* ordered Mg0.5Zn0.5O in Cm, no. 8, (001) plane strained biaxially by +0.75%: GGA-PBEsol strain energy Es 0.664 meV per atom, mean in-plane normal stress in the tension-positive convention 1.314 GPa
* Pt2Pd2GeSi3 in Pm, +1% biaxial strain in the (001) plane: PET-OMAD-S (machine-learned potential) strain energy Es 2.003 meV per atom, mean in-plane normal stress in the tension-positive convention 2.078 GPa
* Cu2S in I4_1/amd, no. 141, (001) plane strained biaxially by +0.75%: PET-MAD-S 1.6 (machine-learned potential) strain energy Es 0.444 meV per atom, mean in-plane normal stress in the tension-positive convention 0.636 GPa
* LaAlO3 in I4/mcm, no. 140, (001) plane strained biaxially by +3%: PET-MAD-S 1.6+D3(BJ) (machine-learned potential) strain energy Es 21.06 meV per atom, mean in-plane normal stress in the tension-positive convention 9.883 GPa
* GdYGe2 in Amm2, no. 38, (100) plane strained biaxially by -0.5%: PET-OMat-S (machine-learned potential) strain energy Es 0.505 meV per atom, mean in-plane normal stress in the tension-positive convention -0.702 GPa
* 2H-CuInO2 in P63/mmc, +0.8% biaxial strain in the (11-20) plane: GGA-PBE strain energy Es 1.251 meV per atom, mean in-plane normal stress in the tension-positive convention 1.940 GPa
* Fe3PtNi2 in C2/m, no. 12, +3% biaxial strain in (001), no Poisson relaxation: PET-OMat-S (machine-learned potential) strain energy Es 25.38 meV per atom, mean in-plane normal stress in the tension-positive convention 10.61 GPa
* NbBr4 in C2/m, no. 12, +4.5% biaxial strain in (100), no Poisson relaxation: r²SCAN+D3(BJ) strain energy Es 16.83 meV per atom, mean in-plane normal stress in the tension-positive convention 1.941 GPa
* ordered Ga0.5Al0.5Sb in P3m1, no. 156, +1.5% [11-20] uniaxial strain: PET-MAD-S 1.6 (machine-learned potential) strain energy Es 1.662 meV per atom, uniaxial stress (+ tensile, − compressive) 1.216 GPa
* CaCd2P2 in P-3m1, +1.6% uniaxial strain along [11-20], other dimensions held: GGA-PBEsol strain energy Es 1.851 meV per atom, uniaxial stress (+ tensile, − compressive) 1.959 GPa
* ordered Zr0.5Ti0.5Si in Pmc2_1, no. 26, (001) plane strained biaxially by +2.4%: SevenNet-l3i5 (machine-learned potential) strain energy Es 13.06 meV per atom, mean in-plane normal stress in the tension-positive convention 5.106 GPa
* InGa2P3 in I-4m2, no. 119, -3.6% [100] uniaxial strain, lateral dimensions fixed: GFN1-xTB (tight binding) strain energy Es 12.73 meV per atom, uniaxial stress (+ tensile, − compressive) -5.003 GPa